First-principles data

lanthanum orthoniobate [Cmmm] / GGA-PBEsol / average electron effective mass: 0.76 m_e
Sn3PtS8 [R-3m], -0.8% biaxial strain in the (0001) plane / PET-OMAD-S (machine-learned potential) / average volume per atom: 22 Å³/atom